Mg2ZnIn3 in Cm was studied in r²SCAN, where its R at λ = 450 nm equals 84 %, its R at λ = 550 nm equals 86 %, its R at λ = 633 nm equals 84 % and its R at λ = 650 nm equals 84 %.

BaMgIn11 in C2/m was studied in r²SCAN, where its R at λ = 450 nm equals 83 %, its R at λ = 550 nm equals 82 %, its R at λ = 633 nm equals 82 % and its R at λ = 650 nm equals 82 %.